First-principles data

Crystal & Symmetry & System & Method & Result \\
\hline
rhombohedral BiNaS2(11-20) slab & R-3m, rhombohedral & 6.1 Å slab & optB88-vdW & electron affinity 4.10 eV \\
rhombohedral PbSeSnTe(11-20) slab & R3m, rhombohedral & 4.4 Å slab & PBE & ionization energy 4.64 eV \\